First-principles data

## monoclinic ordered Ga0.6In0.4P0.8Sb0.2 (space group Cm), on the lattice of Ga3In2As4Sb
DFT-PBEsol results
lowest optical phonon frequency at Γ (imaginary shown as negative): 56.15 cm-1

## tetragonal PtS (space group P42/m), -4.5% uniaxial strain along [110]
GFN1-xTB (tight binding) results
lowest optical phonon frequency at Γ (imaginary shown as negative): 56.68 cm-1